- Sb₃As in Pmm2, No. 25: r²SCAN+rVV10 bandgap calculated with spin–orbit coupling (SOC) 0.00 eV
- K₃Tl₃RuO₈ in C2/m, No. 12: r2SCAN bandgap calculated with spin–orbit coupling (SOC) 0.00 eV
- Ir2HfSn in P63/mmc: r2SCAN bandgap calculated with spin–orbit coupling (SOC) 0.00 eV
- TaWZn4 in F-43m: r2SCAN bandgap calculated with spin–orbit coupling (SOC) 0.00 eV
- Ta₄WCr in P4/mmm, No. 123: r2SCAN bandgap calculated with spin–orbit coupling (SOC) 0.00 eV
- Ca2YPt in P4mm: r2SCAN bandgap calculated with spin–orbit coupling (SOC) 0.00 eV
- NiPd₃Sb₈ in R3̄, No. 148: r2SCAN bandgap calculated with spin–orbit coupling (SOC) 0.00 eV
- Mg₉Sn₅ in R3̄, No. 148: HSE06 bandgap calculated with spin–orbit coupling (SOC) 0.00 eV
- LaPt3S4 in Pm-3n: HSE06 bandgap calculated with spin–orbit coupling (SOC) 0.00 eV
- Sr₂In₃Bi₃ in Pmmm, No. 47: r²SCAN+rVV10 bandgap calculated with spin–orbit coupling (SOC) 0.00 eV
- Sc₄Cu₃Au in Pmmm, No. 47: r2SCAN bandgap calculated with spin–orbit coupling (SOC) 0.00 eV
- Ca2Pt6SiB in R-3m: r2SCAN bandgap calculated with spin–orbit coupling (SOC) 0.00 eV
- Mg₄RhPtIn₂ in P6̄m2, No. 187: r2SCAN bandgap calculated with spin–orbit coupling (SOC) 0.00 eV
- SnNbS₂ in P6₃/mmc, No. 194: HSE06 bandgap calculated with spin–orbit coupling (SOC) 0.00 eV
- Rb₄FeSbCl₁₂ in P4/mmm, No. 123: HSE06 bandgap calculated with spin–orbit coupling (SOC) 1.79 eV
- LaAu₄Zn₉ in I4/mcm, No. 140: r2SCAN bandgap calculated with spin–orbit coupling (SOC) 0.00 eV
- Ca8Sb5As in I-4: r²SCAN+rVV10 bandgap calculated with spin–orbit coupling (SOC) 0.00 eV
- MnAu₈Al₂ in P1̄, No. 2: r2SCAN bandgap calculated with spin–orbit coupling (SOC) 0.00 eV
- Th₅Os₂Au₂ in Cmce, No. 64: r2SCAN bandgap calculated with spin–orbit coupling (SOC) 0.00 eV
- CuSbSe in Pmn2₁, No. 31: HSE06 bandgap calculated with spin–orbit coupling (SOC) 0.00 eV
- InNb₃S₆ in P6₃/mcm, No. 193: HSE06 bandgap calculated with spin–orbit coupling (SOC) 0.00 eV
- CuSnSb in P3m1, No. 156: HSE06 bandgap calculated with spin–orbit coupling (SOC) 0.00 eV
- Co₂RhIr₂ in P3̄m1, No. 164: r2SCAN bandgap calculated with spin–orbit coupling (SOC) 0.00 eV
- Cs4AuSe in I41/amd: HSE06 bandgap calculated with spin–orbit coupling (SOC) 0.00 eV